First-principles data

compound  space group  system  method  remark  result
Rb2SiAs2  No. 72  (130) facet, Rb-terminated, with As and As beneath, from the bulk band edges  r²SCAN+rVV10  -  electron affinity 0.7 eV
ZnTeI  No. 12  -  r²SCAN+rVV10  -  exfoliation energy 16.4 meV/Å²; exfoliation energy 86 meV/atom; layer ionisation energy 5.37 eV
Zn5Se4S  No. 160  sulfur antisite on the zinc site (SZn), Wyck. 3a, frac. coords. 0 0 0.6  r²SCAN with HSE06 band edges  -  transition level above valence band (-1/-2) 1.71 eV; transition level below conduction band (-1/-2) 0.74 eV
LaCrGe3  P63/mmc  Cr and Ge on each other's sites, charge: 0  r²SCAN  -  energy to exchange two nearby atoms 2.64 eV
Ga1.25Sc0.75O3  No. 12  random mixed crystal  HSE  -  calculated band gap with spin-orbit coupling 4.83 eV; calculated least direct gap 5.04 eV
YV2Al20  No. 227  (111) facet, Y-terminated, with 3 Al beneath and, on the other side, terminated by 3 Al, with 3 Al and 6 Al beneath  r²SCAN  -  mean surface energy 1.07 J/m²; mean tensile surface stress averaged over directions 2.4 N/m
Ba3Al(BO3)3  R-3  interstitial O  r²SCAN with HSE06 band edges  -  zero phonon line (electron capture at charge -1) 3.60 eV; relaxation energy (electron capture at charge -1) 1.63 eV; mean phonon energy (electron capture at charge -1) 82 meV; lower bound on the Huang Rhys factor (electron capture at charge -1) 19.8; classical barrier to nonradiative capture (electron capture at charge -1) 0.59 eV; emission peak if radiative (electron capture at charge -1) 1.97 eV
Li2PdBr6  P-31m  -  r²SCAN+rVV10  -  nearest neighbours (Pd–Br) 2.49 Å; nearest neighbours (Li–Br) 2.66 Å
Na2ZnV2O7  P-421m  (001) surface, ending in 2 Na over 2 O, from the bulk band edges  HSE  -  ionization potential 6.5 eV
SrHg2O2Cl2  P21/c  Hg on Sr's site  r²SCAN with HSE06 band edges  -  unpaired electrons (charge +1) 1; unpaired electrons (charge 0) 0.00
Ga2TeSe2  No. 109  nitrogen at the selenium position (NSe)  r²SCAN+rVV10 with HSE06 band edges  further charges may be stable  emission width at 300 K (electron capture at charge 0) 0.40 eV
bixbyite In2O3  No. 206  vacancy–titanium defect pair (VO–TiIn)  HSE  -  binding energy (positive if they attract) (Fermi level at the host's own trapped hole's level) -0.30 eV; binding energy (positive if they attract) (Fermi level at mid-gap) -0.30 eV; binding energy (positive if they attract) (Fermi level at the conduction band's bottom) -0.18 eV; binding energy (positive if they attract) (between neutral defects) -0.18 eV
Ba4Ir6O19  I23  Ba and Ir on each other's sites, charge: 0  r²SCAN  ends as another defect, in which an exchanged atom lies far from the site that it was given  energy to exchange two nearby atoms 5.56 eV
YPTeS3  No. 2  -  r²SCAN+rVV10  -  exfoliation energy 13.3 meV/Å²; exfoliation energy 48 meV/atom; layer ionisation energy 6.01 eV
delafossite CuInO2  -  electron trapped by its own lattice distortion  r²SCAN  no self-trapped carrier was found  trapping energy 0.00 eV
zinc-blende SiGe  No. 216  phosphorus–phosphorus defect pair (PGe–PGe), ordered mixed crystal  HSE  P_Ge–P_Ge(0) can rearrange into a lower defect; P_Ge–P_Ge can rearrange into a lower defect  binding energy (positive if they attract) (P_Ge(+1) + P_Ge(+1) + 2 e⁻ → P_Ge–P_Ge(0)) -0.05 eV